Formula	Case	Functional	Remark	Result
clean GaN(10-10) surface	etch step PF3(g) → F (on 1 Ga) + PF2 (on 1 Ga and 1 N) (PF3 breaking its P-F bond), 0.99 nm² cell	HSE06-D3(BJ)//r2SCAN+rVV10	-	calculated gap of the thin slab with its surface states (before the step) 2.82 eV; highest occupied level of the slab (before the step, relative to vacuum) -6.32 eV; lowest unoccupied level of the slab (before the step, relative to vacuum) -3.50 eV; calculated gap of the thin slab with its surface states (with the products adsorbed) 2.96 eV
non-crystalline Al2O3 carrying 7.2 OH per nm² of surface	intact adsorbed tBuNH2, coverage 0.90 per nm²	r2SCAN on r2SCAN+rVV10 geometries	one small patch, and a learned potential made the glass; the surface is metastable, as it has a lower form	shift of the vacuum level by the adsorbate (relative to the adsorbate-free surface) -0.82 eV
gas-phase reaction Pt(iPr-fmd)2 → Pt(iPr-fmd) + iPr-fmd	iPr-fmd: N,N'-diisopropylformamidinato	PBE0-D3(BJ)	not checked against measurements	bond dissociation enthalpy at 298 K 443.9 kJ/mol; reaction entropy at 298 K and 1 bar 246 J/(mol K)
Si	complex of substitutional C and substitutional Ga, in its lowest form at each charge	DD-r2SCAN	-	lowest principal value of the elastic dipole (positive if it expands the crystal) (charge -1, Fermi level at the valence band top) -13.7 eV; middle principal value of the elastic dipole (positive if it expands the crystal) (charge -1, Fermi level at the valence band top) -13.7 eV; highest principal value of the elastic dipole (positive if it expands the crystal) (charge -1, Fermi level at the valence band top) -12.5 eV